| Compound | Space group | Method | Remark | Largest atomic moment [μB] | Magnetisation [T] | Lead of parallel spins over the best other order [meV per magnetic atom] | experiment |
|---|---|---|---|---|---|---|---|
| KNbMnH6 | C2/c | r2SCAN | - | 3.55 | 0.00 | -155.7 | - |
| MoBAs2O9 | P4cc | r2SCAN+U | the magnetic order is undecided | 0.43 | 0.00 | 0.0 | - |
| Co₂KO₃ | Cc | r2SCAN+U+rVV10 | - | 2.73 | 0.14 | -137 | - |
| caesium copper trichloride | P2₁2₁2₁ | r2SCAN+rVV10 | the magnetic order is undecided | 0.57 | 0.00 | 0.0 | CsCuCl3 (phase not stated): ordered moment 0.58 μB (for Cu, 4.2 K, neutron diffraction) |